adsorbed TaF5 on amorphous HfO2 at an OH coverage of 6.7 groups per nm² (coverage 0.84 per nm², intact) was studied in r2SCAN+rVV10 (remark: one small patch, and a learned potential made the glass), where its adsorbate charge state from Bader charge analysis (net charge, electron gain negative) equals -0.25 e and its vacuum level shift upon adsorption equals 0.92 eV. The reaction Ru(EtCp)(dmpd) → Ru(EtCp)* + dmpd* (Ru(EtCp)(dmpd) = (2,4-dimethylpentadienyl)(ethylcyclopentadienyl)ruthenium) on clean TiN(100) (1.16 nm² cell, gas at 10 Pa) was studied in transition-state theory on rev-vdW-DF2//r2SCAN+rVV10 (remark: this method missed its lab check on sticking probabilities; a higher saddle may lie on the way; crowded by its periodic images; the product can fall back, so it assumes a further step that takes 1 s), where its common logarithm of the net per-site reaction rate in s⁻¹ at 150 °C, competition from other reactions ignored equals -6.3, its common logarithm of the net per-site reaction rate in s⁻¹ at 250 °C, competition from other reactions ignored equals -6.8, its common logarithm of the net per-site reaction rate in s⁻¹ at 350 °C, competition from other reactions ignored equals -7.9 and its common logarithm of the net per-site reaction rate in s⁻¹ at 450 °C, competition from other reactions ignored equals -8.6. Within HSE06 on r2SCAN geometries, a Zn atom (bonded to 4 O at 1.95 to 2.00 Å) in a-InGaZnO4 (cooling rate 3 K/ps) (defect-free, quenched sample 4) (remark: such values missed their lab check; a learned potential made the glass) is found to have a C_Q (e²qQ/h) of ⁶⁷Zn of 10.5 MHz. silicon-alloyed rutile TiO2 containing 1 Si in place of Ti per 8 formula units ((101) film clamped to the lattice of IrO2, space group P-1, the ideal rutile cell's axes) was studied in PBEsol on r2SCAN+rVV10 geometries (remark: this method missed its lab check), where its optical dielectric constant along the a axis equals 6.82, its clamped-ion permittivity along the b axis equals 6.64 and its high-frequency relative permittivity parallel to the c axis equals 8.06.